{"compound": "glassy InGaZnO4", "system": "Zn atom (neighbours O at 2.01, 2.03, 2.06 and 2.09 Å; H at 1.90 Å; nearest metal Zn at 2.86 Å; 1.9 Å from the defect) at an O vacancy holding one H (charge +1; as H on metal; the missing O was bonded to 1 In, 2 Ga and 1 Zn; nearest metals Zn at 2.0 Å, Ga at 2.2 Å, In at 2.3 Å, Zn at 3.3 Å and Ga at 3.4 Å)", "method": "LAK ΔSCF on r²SCAN geometries", "remark": "not checked against measurements; a learned potential made the glass; includes a lasting rearrangement of the glass; without the cell's charged background, about 0.2 eV higher per unit of positive charge", "XPS chemical shift ΔE_b of the Zn 2p level relative to its mean in the defect-free film [eV]": -0.23}
{"compound": "gaseous FeCl(CO)4⁺", "system": "singlet, cation of: tetracarbonylchloroiron", "method": "r²SCAN-D4//ωB97X-D3(BJ)", "remark": "a ground state's spin is unsure", "E_elec(quintet) − E_elec(singlet) [eV]": 1.06, "electronic energy of the triplet state with respect to the singlet state [eV]": 0.70}